According to r2SCAN, Ga1 Sr3 Zn3 (space group No. 12) has an ω_p of 2.96 eV, an rms band velocity at the Fermi level of 3.80 ×10⁵ m/s, a bulk resistivity × electron mean free path of 23.5 ×10⁻¹⁶ Ω m², a minimum plasma frequency of 1.74 eV, a largest principal plasma frequency of 3.68 eV and a ρ_0λ along the best axis of 15.0 ×10⁻¹⁶ Ω m².